## ScHfRhGa (P4mm)
r2SCAN results
Bader volume averaged over Sc sites: 11.2 Å3
Bader volume averaged over Hf sites: 14.5 Å3
Bader volume averaged over Rh sites: 23.4 Å3
Bader volume averaged over Ga sites: 22.0 Å3

## KTlReBr6 (P-31c)
r2SCAN+rVV10 results
Bader volume averaged over K sites: 22.4 Å3
Bader volume averaged over Tl sites: 33.7 Å3
Bader volume averaged over Re sites: 15.1 Å3
Bader volume averaged over Br sites: 38.7 Å3

## ordered ScGa1.5Al0.5 (Fmmm)
r2SCAN results
Bader volume averaged over Sc sites: 12.1 Å3
Bader volume averaged over Ga sites: 22.6 Å3
Bader volume averaged over Al sites: 13.7 Å3

## Y3Pt2 (P4/mbm)
r2SCAN results
Bader volume averaged over Y sites: 18.0 Å3
Bader volume averaged over Pt sites: 32.4 Å3

## BiAlCl6 (P2_1/c)
r2SCAN+rVV10 results
Bader volume averaged over Bi sites: 20.8 Å3
Bader volume averaged over Al sites: 4.5 Å3
Bader volume averaged over Cl sites: 32.8 Å3

## BaSc4S6 (Cmcm)
r2SCAN results
Bader volume averaged over Ba sites: 24.2 Å3
Bader volume averaged over Sc sites: 10.7 Å3
Bader volume averaged over S sites: 27.1 Å3

## CsAgBrF (P6_3mc)
r2SCAN+rVV10 results
Bader volume averaged over Cs sites: 36.7 Å3
Bader volume averaged over Ag sites: 24.8 Å3
Bader volume averaged over Br sites: 35.5 Å3
Bader volume averaged over F sites: 17.5 Å3

## Ti6Fe5Zn (Immm)
r2SCAN results
Bader volume averaged over Ti sites: 10.3 Å3
Bader volume averaged over Fe sites: 17.2 Å3
Bader volume averaged over Zn sites: 16.7 Å3

## Ti3Sb2(PO4)6 (R3)
r2SCAN results
Bader volume averaged over Ti sites: 7.1 Å3
Bader volume averaged over Sb sites: 20.6 Å3
Bader volume averaged over P sites: 2.8 Å3
Bader volume averaged over O sites: 15.9 Å3

## ScTaFe2 (Fm-3m)
r2SCAN results
Bader volume averaged over Sc sites: 9.6 Å3
Bader volume averaged over Ta sites: 16.3 Å3
Bader volume averaged over Fe sites: 15.9 Å3

## Mn5Cr3O16 (Cm)
r2SCAN+U results
Bader volume averaged over Mn sites: 6.8 Å3
Bader volume averaged over Cr sites: 6.9 Å3
Bader volume averaged over O sites: 11.9 Å3

## C10H12CoN2O8S2 (C2/c)
r2SCAN+rVV10 results
Bader volume averaged over N sites: 13.4 Å3
Bader volume averaged over H sites: 4.5 Å3
Bader volume averaged over Co sites: 9.2 Å3
Bader volume averaged over C sites: 10.7 Å3
Bader volume averaged over O sites: 17.7 Å3
Bader volume averaged over S sites: 5.1 Å3

## GdRu3B2 (P6/mmm)
r2SCAN results
Bader volume averaged over Gd sites: 15.7 Å3
Bader volume averaged over Ru sites: 15.8 Å3
Bader volume averaged over B sites: 8.0 Å3

## K3CoRh2Se6 (C2/m)
r2SCAN results
Bader volume averaged over K sites: 20.7 Å3
Bader volume averaged over Co sites: 11.1 Å3
Bader volume averaged over Rh sites: 16.4 Å3
Bader volume averaged over Se sites: 27.0 Å3

## C11H10Cl4N2Pd (P-1)
r2SCAN+rVV10 results
Bader volume averaged over N sites: 12.1 Å3
Bader volume averaged over H sites: 5.9 Å3
Bader volume averaged over Pd sites: 17.8 Å3
Bader volume averaged over C sites: 10.2 Å3
Bader volume averaged over Cl sites: 30.1 Å3

## Y2Co (C2/m)
r2SCAN results
Bader volume averaged over Y sites: 23.4 Å3
Bader volume averaged over Co sites: 29.6 Å3

## ZnTeI (C2/m)
r2SCAN+rVV10 results
Bader volume averaged over Zn sites: 16.2 Å3
Bader volume averaged over Te sites: 39.5 Å3
Bader volume averaged over I sites: 43.7 Å3

## SrScPt2In (I-4m2)
r2SCAN results
Bader volume averaged over Sr sites: 19.1 Å3
Bader volume averaged over Sc sites: 11.9 Å3
Bader volume averaged over Pt sites: 30.7 Å3
Bader volume averaged over In sites: 22.0 Å3

## ScAuSb2 (Cm)
r2SCAN results
Bader volume averaged over Sc sites: 11.7 Å3
Bader volume averaged over Au sites: 23.8 Å3
Bader volume averaged over Sb sites: 28.3 Å3

## C13H10O4 (P-1)
r2SCAN+rVV10 results
Bader volume averaged over C sites: 9.7 Å3
Bader volume averaged over H sites: 5.8 Å3
Bader volume averaged over O sites: 16.4 Å3

## CrSe2 (P6_3/mmc)
r2SCAN+rVV10 results
Bader volume averaged over Cr sites: 10.1 Å3
Bader volume averaged over Se sites: 25.4 Å3

## Rb4Ru2OCl10 (I4/mmm)
r2SCAN+rVV10 results
Bader volume averaged over Rb sites: 25.9 Å3
Bader volume averaged over Ru sites: 12.3 Å3
Bader volume averaged over O sites: 12.1 Å3
Bader volume averaged over Cl sites: 29.4 Å3

## CsRbSiTe2S (C2/m)
r2SCAN+rVV10 results
Bader volume averaged over Cs sites: 39.9 Å3
Bader volume averaged over Rb sites: 32.4 Å3
Bader volume averaged over Si sites: 11.7 Å3
Bader volume averaged over Te sites: 56.5 Å3
Bader volume averaged over S sites: 37.4 Å3

## ThGeTe (I4/mmm)
r2SCAN+rVV10 results
Bader volume averaged over Th sites: 22.6 Å3
Bader volume averaged over Ge sites: 24.5 Å3
Bader volume averaged over Te sites: 34.1 Å3

## CaLaMgAg (P4mm)
r2SCAN results
Bader volume averaged over Ca sites: 16.7 Å3
Bader volume averaged over La sites: 29.1 Å3
Bader volume averaged over Mg sites: 33.6 Å3
Bader volume averaged over Ag sites: 35.5 Å3

## SrCa3Ag (Cm)
r2SCAN results
Bader volume averaged over Sr sites: 28.8 Å3
Bader volume averaged over Ca sites: 32.5 Å3
Bader volume averaged over Ag sites: 64.7 Å3

## LiN3 (C2/m)
r2SCAN results
Bader volume averaged over Li sites: 3.3 Å3
Bader volume averaged over N sites: 13.2 Å3

## Zr4FeRh3 (P4/mmm)
r2SCAN results
Bader volume averaged over Zr sites: 13.9 Å3
Bader volume averaged over Fe sites: 18.4 Å3
Bader volume averaged over Rh sites: 21.8 Å3

## KBeP3O9 (P212121)
r2SCAN results
Bader volume averaged over K sites: 20.7 Å3
Bader volume averaged over Be sites: 1.3 Å3
Bader volume averaged over P sites: 2.9 Å3
Bader volume averaged over O sites: 17.1 Å3

## AgHg2NpO6 (P-1)
r2SCAN+rVV10 results
Bader volume averaged over Ag sites: 17.7 Å3
Bader volume averaged over Hg sites: 19.6 Å3
Bader volume averaged over Np sites: 13.3 Å3
Bader volume averaged over O sites: 13.0 Å3

## TbYCF2 (P3m1)
r2SCAN results
Bader volume averaged over Tb sites: 14.9 Å3
Bader volume averaged over Y sites: 13.5 Å3
Bader volume averaged over C sites: 19.9 Å3
Bader volume averaged over F sites: 12.8 Å3

## C8H10N4NiO6 (P2_1/c)
r2SCAN+rVV10 results
Bader volume averaged over Ni sites: 9.0 Å3
Bader volume averaged over C sites: 8.9 Å3
Bader volume averaged over O sites: 15.6 Å3
Bader volume averaged over N sites: 11.4 Å3
Bader volume averaged over H sites: 3.3 Å3